According to optB86b-vdW on r2SCAN geometries, vacancy-mediated hafnium diffusion in MoP (space group P6̄m2) (substitutional on the Mo site, paired with V_Mo) (remark: not checked against measurements; a structure wasn't relaxed in its final electronic state; a saddle isn't fully relaxed; activation energies built on it missed their lab check) has a migration barrier within the (001) plane of 3.98 eV, an upper bound on the barrier to 3D long-range migration, E_m of 5.43 eV and a highest saddle-point energy for solute jumps, relative to the most stable solute–vacancy pair of 3.15 eV.
According to r2SCAN, Zr migration by the vacancy mechanism in NiAl (space group Pm-3m) (starting from Zr on Ni's site and a vacancy of Ni, whose lowest pair has Zr moved to Al's site) (remark: not checked against measurements; an upper bound; activation energies built on it missed their lab check) has a barrier to long-range 3D migration of 2.72 eV and a highest saddle-point energy for solute jumps, relative to the most stable solute–vacancy pair of 0.97 eV.
According to HSE06, palladium diffusing interstitially in BN (space group F4̄3m) (path: the lowest for long-range travel, charge 0) (remark: not checked against measurements) has a migration energy barrier of 2.27 eV, an activation volume for migration (positive when the barrier increases with pressure) of 0.0 Å³, a biaxial strain sensitivity of the activation energy for migration, (001) plane, tension positive, signed minimum over orientations of -54 meV/%, a biaxial strain sensitivity of the activation energy for migration, (001) plane, tension positive, signed maximum over orientations of 57 meV/%, a smallest signed change in migration barrier per unit tensile strain over all orientations, uniaxial stress along [110] of -98 meV/% and an upper limit over orientations of the slope of hopping barrier versus tensile strain, uniaxial loading along [110] of 95 meV/%.
At the r2SCAN level, diffusion of the pair of substitutional S and a vacancy on Ru sites along the coincidence interface of RuAl(110) with Ti(0001) (10:18 surface unit cells, twist angle 5.3°, in-plane strain in Ti of -2.2% and -4.2%) (remark: this method missed its lab check; an idealized interface; metastable, as the host can rebuild around the defect; a path might leave an antisite behind) shows a migration energy barrier in the [001] direction of 3.53 eV and a migration energy barrier in the [11̄0] direction of 3.53 eV.
At the r2SCAN level, indium diffusing interstitially in ZrSi₂ (space group Cmcm) (c < a < b setting) (remark: not checked against measurements) shows a migration barrier within the (010) plane of 1.77 eV, a barrier to long-range 3D migration of 2.27 eV and a formation energy of the highest transition state for In migration, referenced to bulk In of 5.57 eV.
At the HSE06 level, diffusion of the O vacancy in bulk monoclinic ZrO2 (net charge 0 e) (remark: the same calculation in r2SCAN missed its lab check; not relaxed in its magnetic state) shows an activation energy for migration of 1.73 eV.
According to optB86b-vdW on r2SCAN geometries, vacancy-mediated lanthanum diffusion in WC (space group P6̄m2) (substitutional on the W site, paired with V_W) (remark: not checked against measurements; activation energies built on it missed their lab check) has a migration barrier within the (001) plane of 5.15 eV, an upper bound on the barrier to 3D long-range migration, E_m of 5.15 eV and a highest saddle-point energy for solute jumps, relative to the most stable solute–vacancy pair of 1.33 eV.
According to r2SCAN, Pt migration by the vacancy mechanism in OsAl (space group Pm-3m) (on Al's site, paired with a vacancy of Al) (remark: not checked against measurements; a lower, disordered structure isn't counted; an upper bound; activation energies built on it missed their lab check) has a barrier to long-range 3D migration of 4.34 eV and a highest saddle-point energy for solute jumps, relative to the most stable solute–vacancy pair of 1.67 eV.